{"formula": "intermetallic Ti₅Nb", "sg": "#25", "case": "biaxial ε∥ = -2%, (001) plane", "xc": "PET-OMAD-S (machine-learned potential)", "energy relative to the unstrained cell [meV/atom]": 9.167, "mean in-plane stress, positive in tension [GPa]": -4.564}
{"formula": "double perovskite MgGd₂IrO₆", "xc": "PBE+U", "energy of formation [eV per atom]": -2.9}